Calculated properties

Formula	Theory	Remark	First-neighbour V distance at the step foot [Å]	Bader partial charge at the base of the step [e]	Absolute Hirshfeld spin magnetic moment at the base of the step [μ_B]
a single Co adatom at a close-packed step of V(110)	GGA-PBEsol	the adatom is metastable, as it's lower once it enters or rearranges the surface; functionals disagree on its spin	2.15	-0.82	0.00